First-principles data

Calculations on the (001) face of tetragonal Ba₂FFeO₃ (space group P4/nmm, #129) (outermost layer F, subsurface Ba, from the bulk band edges) with r2SCAN+U yield a conduction band minimum below the vacuum level of 1.01 eV.
Calculations on the (110) face of zircon-type O₄TmV (outermost layer 2 O, subsurface TmV, from the bulk band edges) with r2SCAN meta-GGA (remark: 4f levels left out) yield a conduction band minimum below the vacuum level of 4.97 eV.
Calculations on the (010) surface of AuScSnSeS2 (space group Cmcm) (ending in Sn over Au, from the bulk band edges) with HSE06 hybrid DFT yield a conduction band minimum below the vacuum level of 3.94 eV.
With r2SCAN meta-GGA, we obtain for the (100) face of triclinic B₆Ba₇FeO₁₈ (space group P1̄, #2) (outermost layer B, subsurface O, from the bulk band edges) a conduction band minimum below the vacuum level of 4.67 eV.
With HSE06 hybrid DFT, we obtain for the (110) face of κ-AlF₃ (outermost layer 2 F (out of 3 F), subsurface F (out of 3 F) and Al₂F₂, from the bulk band edges) a conduction band minimum below the vacuum level of 4.29 eV.
Calculations on the (001) face of monoclinic InS₄Sb (space group P2/m, #10) (outermost layer 2 S, subsurface InSb, from the bulk band edges) with HSE06 hybrid DFT yield a conduction band minimum below the vacuum level of 5.81 eV.
Calculations on the (010) face of orthorhombic Ba₂GaS₅Sb (space group Pnma, #62) (outermost layer Ba, subsurface S, from the bulk band edges) with HSE06 hybrid DFT yield a conduction band minimum below the vacuum level of 1.09 eV.
With r2SCAN+rVV10, we obtain for the (1̄11) face of triclinic O₂Te (space group P1̄, #2) (outermost layer O, subsurface O and O2Te, from the bulk band edges) a conduction band minimum below the vacuum level of 3.00 eV.
With r2SCAN meta-GGA, we obtain for the (211) surface of RbAu (space group Pm-3m) (ending in RbAu over RbAu, from the bulk band edges) a conduction band minimum below the vacuum level of 2.66 eV.
Calculations on the (001) face of double perovskite InO₆Sr₂Ta (outermost layer O, subsurface 2 Sr, from the bulk band edges) with r2SCAN meta-GGA yield a conduction band minimum below the vacuum level of -0.26 eV.
Calculations on the (114) face of tetragonal CuIn₃P₂Te₂ (space group P4̄m2, #115) (outermost layer CuIn₃P₂Te₂, subsurface CuIn₃P₂Te₂, from the bulk band edges) with HSE06 hybrid DFT yield a conduction band minimum below the vacuum level of 4.32 eV.
Calculations on the (001) face of monoclinic P₂Pd (space group C2/c, #15) (outermost layer half a plane of Pd, subsurface P, from the bulk band edges) with HSE06 hybrid DFT yield a conduction band minimum below the vacuum level of 4.48 eV.